{"compound": "hexagonal CaAgP", "space_group": "P-62m, #189", "method": "PBE", "heat of formation [eV/atom]": -0.78}
{"compound": "GdLuAl4", "space_group": "F-43m", "method": "r²SCAN", "heat of formation [eV/atom]": -0.55}
{"compound": "orthorhombic K3Hg2Bi3", "space_group": "Cmcm, #63", "method": "r2SCAN+rVV10", "heat of formation [eV/atom]": -0.39}
{"compound": "hexagonal HfNiRhSi", "space_group": "P63mc, #186", "method": "PBE", "heat of formation [eV/atom]": -0.81}
{"compound": "orthorhombic RbAuSe", "space_group": "Pmma, #51", "method": "r²SCAN", "heat of formation [eV/atom]": -0.85}
{"compound": "tetragonal Mg2Sn (magnesium stannide)", "space_group": "I4/mmm, #139", "method": "PBE", "heat of formation [eV/atom]": -0.06, "observed": "Mg2Sn (Fm-3m): formation enthalpy = -18.3 kcal/mol (298 K)"}
{"compound": "orthorhombic PtSiS", "space_group": "Pbca, #61", "method": "r²SCAN", "heat of formation [eV/atom]": -0.82}
{"compound": "monoclinic CsTl4I5", "space_group": "C2/m, #12", "method": "PBE", "heat of formation [eV/atom]": -0.85}
{"compound": "hexagonal GdPdSb", "space_group": "P63mc, #186", "method": "r²SCAN", "heat of formation [eV/atom]": -1.16}
{"compound": "tetragonal Sm2MgSi2", "space_group": "P4/mbm, #127", "method": "r²SCAN", "heat of formation [eV/atom]": -0.77}
{"compound": "Ni2CuSb", "space_group": "Fm-3m", "method": "r²SCAN", "heat of formation [eV/atom]": -0.06}
{"compound": "tetragonal Hf2Ni2Sn", "space_group": "P42/mnm, #136", "method": "r²SCAN", "heat of formation [eV/atom]": -0.58}
{"compound": "tetragonal CoMn2O6", "space_group": "P42/mnm, #136", "method": "r2SCAN+U", "heat of formation [eV/atom]": -1.50}
{"compound": "TaCo2Be", "space_group": "Fm-3m", "method": "PBE", "heat of formation [eV/atom]": -0.27}
{"compound": "hexagonal Au3In", "space_group": "P63/mmc, #194", "method": "r²SCAN", "heat of formation [eV/atom]": -0.13}
{"compound": "cubic Na2Fe3SbO8", "space_group": "P4332, #212", "method": "r2SCAN+U", "heat of formation [eV/atom]": -1.74}